Simulation summary

r²SCAN run on BiDyBa2O6 in #225, at 4 GPa finished: density of states within about 0.2 eV of the Fermi level = 0.332 states/eV per atom, spin polarisation near the Fermi level = -97.51 %, largest spin moment on one atom = 4.940 μB